Calculated properties

amorphous InGaZnO4 (cooled at 270 K/ps), In atom (bonded to 6 O; to 5 O without the defect; 3.25 Å from the defect) at interstitial H (charge +1; as a hydroxyl; nearest metals Ga at 2.4 Å, Zn at 2.4 Å, Zn at 2.6 Å, Zn at 2.9 Å and Zn at 3.2 Å) / r2SCAN (remark: such values missed their lab check, which had only other elements; a learned potential made the glass) / quadrupole coupling constant C_Q of ¹¹⁵In 157 MHz / electric-field-gradient (EFG) asymmetry η 0.86